Zr2NaAsTe2 (11-20) surface (R-3m), film 4.0 angstroms in thickness by r2SCAN+SOC (remark: doubtful: it includes the strain energy of another functional's geometry) => surface energy 0.58 J m⁻²
AlGaBAs3 (010) surface (Cm), film 9.4 angstroms in thickness by PET-OMAD-S (machine-learned potential) => surface energy 0.68 J m⁻²
InAg2ScO4 (11-20) surface (P-3m1), film 8.1 angstroms in thickness by LDA (remark: doubtful: it includes the strain energy of another functional's geometry) => surface energy 1.28 J m⁻²
L21 Co2CrGe (110) surface, film 8.0 angstroms in thickness by HSE06 (remark: doubtful: it includes the strain energy of another functional's geometry) => surface energy 2.08 J m⁻²
ZnCuAs (0001) surface (P-3m1), film 14.4 angstroms in thickness by r2SCAN => surface energy 0.55 J m⁻²
Co3W (100) surface (Pmmn), film 6.1 angstroms in thickness by MACE-MPA-0 (machine-learned potential) => surface energy 2.65 J m⁻²
AlGa2Mn3 (100) surface (Cmmm), film 7.6 angstroms in thickness by GAM (remark: doubtful: it includes the strain energy of another functional's geometry) => surface energy 1.51 J m⁻²
Cu2BSe3 (Cmc21), (100) surface, 16.4 Å film by PBEsol => surface energy 0.39 J m⁻²
wolframite WNiO4 (110) surface, film 3.5 angstroms in thickness by r2SCAN (remark: not the ground state; doubtful: this method may have relaxed the cell to another structure than the given one) => surface energy 1.07 J m⁻²
BiAgSrBa (110) surface (F-43m), film 8.6 angstroms in thickness by r2SCAN+SOC (remark: doubtful: it includes the strain energy of another functional's geometry) => surface energy 0.49 J m⁻²
Rb2CdZn2S4 (C2/m), (010) surface, 5.8 Å film by LDA (remark: doubtful: it includes the strain energy of another functional's geometry) => surface energy 0.72 J m⁻²
MoPt2-type Pt2W (010) surface, film 9.9 angstroms in thickness by r2SCAN+SOC => surface energy 3.14 J m⁻²
Y2CuGa (Fm-3m), (110) surface, 12.3 Å film by PBEsol => surface energy 1.16 J m⁻²
NiIr (100) surface (I41/amd), film 7.3 angstroms in thickness by PET-OMat-S (machine-learned potential) => surface energy 2.59 J m⁻²
ReSc6O12 (11-20) surface (R-3), film 9.2 angstroms in thickness by HISS (remark: doubtful: it includes the strain energy of another functional's geometry) => surface energy 1.30 J m⁻²
Mo3Nb2Si10 (001) surface (Fmmm), film 11.4 angstroms in thickness by HSE03 (remark: doubtful: it includes the strain energy of another functional's geometry) => surface energy 2.15 J m⁻²
TiZn (P4/mmm), (101) surface, 18.0 Å film by PET-MAD-S 1.6 (machine-learned potential) => surface energy 1.91 J m⁻²
Al3Cu (11-20) surface (R-3m), film 7.0 angstroms in thickness by MACE-MPA-0 (machine-learned potential) => surface energy 0.97 J m⁻²
Nb2Ti3C5 (C2/m), (100) surface, 4.4 Å film by HISS (remark: doubtful: it includes the strain energy of another functional's geometry) => surface energy 4.43 J m⁻²
Zn2CdMgTe4 (11-20) surface (R3m), film 6.6 angstroms in thickness by PBEsol => surface energy 0.32 J m⁻²
Au4Y2Mg3 (10-10) surface (P-3m1), film 8.2 angstroms in thickness by r2SCAN+D3(BJ) (remark: doubtful: the cells may differ in a second way, such as a distortion that only some of them made, so their differences needn't come from the stated change) => surface energy 1.33 J m⁻²
Sn6Co4Y (100) surface (I-42m), film 9.9 angstroms in thickness by PBEsol => surface energy 1.42 J m⁻²
AuBa2Sb (110) surface (Fm-3m), film 14.3 angstroms in thickness by r2SCAN => surface energy 0.50 J m⁻²
Ti4TaC5 (001) surface (I4/m), film 8.7 angstroms in thickness by r2SCAN => surface energy 1.78 J m⁻²
Al3Ni2Ta (110) surface (P4/mmm), film 6.1 angstroms in thickness by PET-OMat-S (machine-learned potential) => surface energy 1.78 J m⁻²
BeHgZnTe3 (Imm2), (010) surface, 6.4 Å film by r2SCAN => surface energy 0.29 J m⁻²
HfAuIn (P-6m2), (11-20) surface, 4.7 Å film by MACE-MPA-0 (machine-learned potential) => surface energy 0.82 J m⁻²
ordered W0.1Mo0.9 (110) surface (P4/mmm), film 8.9 angstroms in thickness by EAM (force field) => surface energy 2.20 J m⁻²
Sr3MnN3 (P63/m), (0001) surface, 13.0 Å film by vdW-DF (remark: doubtful: it includes the strain energy of another functional's geometry) => surface energy 0.72 J m⁻²
ZnAgTe2 (110) surface (I-42d), film 8.8 angstroms in thickness by PBEsol => surface energy 0.35 J m⁻²
NiIrMo2Ge2 (001) surface (P-4m2), film 12.6 angstroms in thickness by r2SCAN => surface energy 1.43 J m⁻²
In2Pd4ZrHf (11-20) surface (P-6m2), film 11.2 angstroms in thickness by r2SCAN+D3(BJ)+SOC (remark: doubtful: it includes the strain energy of another functional's geometry) => surface energy 1.87 J m⁻²